cobalt monogermanide (R-3m)
functional: DFT-PBEsol
bulk modulus: 174 GPa

Y6GaSb2 (P-62m)
functional: PET-OMat-S (machine-learned potential)
bulk modulus: 59 GPa

Y4PdZn2Al (R-3m)
functional: DFT-PBEsol
bulk modulus: 74 GPa

Y5Ag (P4/mmm)
functional: DFT-PBEsol
bulk modulus: 47 GPa

Cd3SnTe4 (Pm-3m)
functional: DFT-r2SCAN
bulk modulus: 52 GPa

CaAs2 (Pnma)
functional: PET-OMAD-S (machine-learned potential)
bulk modulus: 51 GPa

ordered Hf0.2Zr0.4Ti0.4N (I4mm)
functional: SevenNet-l3i5 (machine-learned potential)
bulk modulus: 255 GPa

NaLiMnI3Br (P1)
functional: DFT-PBEsol
bulk modulus: 6 GPa

K2LiRhH6 (Fm-3m)
functional: PET-OMAD-S (machine-learned potential)
bulk modulus: 27 GPa

AuTe2Br (P1)
functional: r2SCAN+D3(BJ)
bulk modulus: 36 GPa

Cr2MnZnF8 (C2/m)
functional: MACE-MPA-0 (machine-learned potential)
remark: not the ground state
bulk modulus: 83 GPa

Ca2PoTe (P4/mmm)
functional: GAM
bulk modulus: 30 GPa

Nb4Si4Bi3Sb (I4mm)
functional: PET-OMat-S (machine-learned potential)
bulk modulus: 113 GPa

Co2Hf3Ge4 (C2/m)
functional: DFT-r2SCAN
bulk modulus: 156 GPa

TaRhCu4 (F-43m)
functional: DFT-HSE06
bulk modulus: 201 GPa

La2PtSi (P2_1/m)
functional: DFT-r2SCAN
bulk modulus: 69 GPa